Simulation summary

Within LAK on r2SCAN geometries, an O atom (neighbours Zn at 1.98 Å (which has 4 O), In at 2.05 Å (5 O), In at 2.05 Å (2 O); 3.23 Å from the defect) at an O vacancy holding one H (charge 0; as H on metal; the missing O was bonded to 2 In and 1 Ga; nearest metals Ga at 1.8 Å, In at 2.0 Å, In at 3.0 Å, Zn at 3.1 Å and In at 3.8 Å) in a-InGaZnO4 (low density, 4.75 g/cc) (remark: a learned potential made the glass; this form is never the stable one in HSE06) is found to have a site-projected s spin magnetisation (PAW sphere) of 0.006 electrons and an atomic p spin population (PAW sphere) of 0.104 electrons.
An In atom (neighbours O at 2.10, 2.13, 2.15, 2.21 and 2.38 Å; nearest metal Zn at 3.00 Å; 2.2 Å from the defect) at an O vacancy (charge +1; the missing O was bonded to 1 In and 2 Zn; nearest metals Zn at 1.7 Å, Zn at 2.2 Å, In at 2.2 Å, Zn at 2.8 Å and In at 3.2 Å) in a-In–Ga–Zn–O with cation ratio In:Ga:Zn = 1:1:2 was studied in HSE06 on r2SCAN geometries (remark: a learned potential made the glass; it may ionize in a larger cell; this form is never the stable one in HSE06), where its site-projected s spin magnetisation (PAW sphere) equals 0.028 electrons, its atomic p spin population (PAW sphere) equals 0.018 electrons and its d-orbital spin population in the atom's PAW sphere equals 0.007 electrons.
A Ga atom (neighbours O at 1.82, 1.87 and 1.90 Å; nearest metal Ga at 2.99 Å; 2.2 Å from the defect) with the most spin in its sphere at interstitial H (charge 0; as a hydroxyl; nearest metals Ga at 2.2 Å, Ga at 2.6 Å, Ga at 2.7 Å, Ga at 2.7 Å and Ga at 2.7 Å) in amorphous form of Ga2O3 was studied in LAK on r2SCAN geometries (remark: a learned potential made the glass; this form is never the stable one in HSE06), where its site-projected s spin magnetisation (PAW sphere) equals 0.170 electrons, its atomic p spin population (PAW sphere) equals 0.142 electrons and its d-orbital spin population in the atom's PAW sphere equals 0.000 electrons.
Within LAK on r2SCAN geometries, a Ga atom (neighbours O at 1.86, 1.87, 1.91 and 2.01 Å; nearest metal Zn at 2.91 Å; 5.91 Å from the defect) at an O vacancy holding one H (charge 0; as H on metal; the missing O was bonded to 2 Ga and 1 Zn; nearest metals Ga at 1.8 Å, Zn at 2.0 Å, Ga at 2.9 Å, Zn at 3.0 Å and Zn at 3.1 Å) in amorphous Ga-Zn-O with Ga:Zn = 1:1 (remark: a learned potential made the glass; this form is never the stable one in HSE06) is found to have a site-projected s spin magnetisation (PAW sphere) of 0.003 electrons, an atomic p spin population (PAW sphere) of 0.002 electrons and a d-orbital spin population in the atom's PAW sphere of 0.001 electrons.
A Ga atom (neighbours O at 1.77, 1.84 and 1.93 Å; nearest metal Ga at 2.82 Å; 1.97 Å from the defect) with the most spin in its sphere at an O vacancy (charge +1; the missing O was bonded to 1 In and 2 Ga; nearest metals Ga at 1.5 Å, Ga at 2.0 Å, In at 2.5 Å, Ga at 3.3 Å and Ga at 3.6 Å) in amorphous In-Ga-O with In:Ga = 1:5 was studied in LAK on r2SCAN geometries (remark: a learned potential made the glass; this form is never the stable one in HSE06), where its site-projected s spin magnetisation (PAW sphere) equals 0.065 electrons, its atomic p spin population (PAW sphere) equals 0.091 electrons and its d-orbital spin population in the atom's PAW sphere equals 0.011 electrons.
Within HSE06 on r2SCAN geometries, an In atom (neighbours O at 2.09, 2.14, 2.21, 2.22, 2.23 and 2.33 Å; nearest metal Zn at 3.05 Å; 3.71 Å from the defect) at interstitial H (charge 0; as H on metal; nearest metals Zn at 1.7 Å, In at 2.2 Å, Zn at 2.3 Å, Zn at 2.7 Å and In at 3.2 Å) in amorphous In-Zn-O with In:Zn = 1:2 (remark: a learned potential made the glass; the structure isn't a minimum in HSE06; this form is never the stable one in HSE06) is found to have a site-projected s spin magnetisation (PAW sphere) of -0.001 electrons, an atomic p spin population (PAW sphere) of -0.001 electrons and a d-orbital spin population in the atom's PAW sphere of 0.000 electrons.